Task: estimate the DFT-r2SCAN result for Ca<sub>6</sub>CBi<sub>2</sub>O (space group No. 225).
Answer: mass density 4.77 g/cm3, energy relative to the most stable decomposition products 22 meV atom⁻¹ and crystal binding energy relative to isolated atoms 3.99 eV per atom

Task: estimate the r2SCAN+rVV10 result for AuBa<sub>2</sub>P (space group No. 141).
Answer: mass density 5.80 g/cm3, energy relative to the most stable decomposition products 121 meV atom⁻¹ and crystal binding energy relative to isolated atoms 3.91 eV per atom

Task: estimate the DFT-r2SCAN result for IrRe<sub>6</sub>W (space group No. 187).
Answer: mass density 21.01 g/cm3, energy relative to the most stable decomposition products 98 meV atom⁻¹, crystal binding energy relative to isolated atoms 7.57 eV per atom and DOS at E<sub>F</sub> 0.73 per eV per atom

Q: What does DFT-r2SCAN give for Tc<sub>7</sub>MoZr<sub>3</sub>Sc (space group No. 8)?
A: The mass density is 8.90 g/cm3, the energy relative to the most stable decomposition products is 10 meV atom⁻¹, the crystal binding energy relative to isolated atoms is 6.20 eV per atom and the DOS at E<sub>F</sub> is 0.99 per eV per atom.

Task: estimate the DFT-r2SCAN result for Sc3S4 (space group Cmmm).
Answer: mass density 3.13 g/cm3, energy relative to the most stable decomposition products 6 meV atom⁻¹, crystal binding energy relative to isolated atoms 5.61 eV per atom and DOS at E<sub>F</sub> 0.26 per eV per atom

Q: What does DFT-r2SCAN give for Y2Ti3O9 (space group Pnma)?
A: The mass density is 4.71 g/cm3, the energy relative to the most stable decomposition products is 52 meV atom⁻¹ and the crystal binding energy relative to isolated atoms is 6.95 eV per atom.

Task: estimate the r2SCAN+rVV10 result for Sn<sub>3</sub>PbSe<sub>4</sub> (space group No. 11).
Answer: mass density 6.62 g/cm3, energy relative to the most stable decomposition products 14 meV atom⁻¹ and crystal binding energy relative to isolated atoms 3.55 eV per atom

Task: estimate the DFT-r2SCAN result for AlSbO4 (space group I41md).
Answer: mass density 5.76 g/cm3, energy relative to the most stable decomposition products -110 meV atom⁻¹ and crystal binding energy relative to isolated atoms 5.23 eV per atom

Q: What does r2SCAN+rVV10 give for Ga5Al10Sb8As7 (space group C2)?
A: The mass density is 4.54 g/cm3, the energy relative to the most stable decomposition products is 40 meV atom⁻¹ and the crystal binding energy relative to isolated atoms is 3.57 eV per atom.

Q: What does DFT-r2SCAN give for AlCr<sub>4</sub>B<sub>4</sub> (space group No. 71)?
A: The mass density is 5.80 g/cm3, the energy relative to the most stable decomposition products is -10 meV atom⁻¹, the crystal binding energy relative to isolated atoms is 5.12 eV per atom and the DOS at E<sub>F</sub> is 0.32 per eV per atom.

Q: What does DFT-r2SCAN give for GaBe<sub>3</sub>CuO<sub>5</sub> (space group No. 156)?
A: The mass density is 4.74 g/cm3, the energy relative to the most stable decomposition products is 49 meV atom⁻¹ and the crystal binding energy relative to isolated atoms is 5.55 eV per atom.

Task: estimate the r2SCAN+D4 result for TaSi2P4 (space group P-3m1).
Answer: mass density 4.47 g/cm3, energy relative to the most stable decomposition products 85 meV atom⁻¹ and DOS at E<sub>F</sub> 0.36 per eV per atom